Simulation summary

crystal & symmetry & case & theory & total magnetic moment per atom [Bohr magnetons per atom] \\
\hline
AgCo7O8 & R-3m & - & PW91 & 0.02 \\
Li5Ni2Fe5O12 & C2, monoclinic & - & PBE+U & 0.38 \\
LiMn2Te4 & Fd-3m & spins alternating (001) planes & DFT (LDA) & 0.00 \\
Mn2FeCo3Ni6 & Pmm2, orthorhombic & - & DFT-r2SCAN & 1.64 \\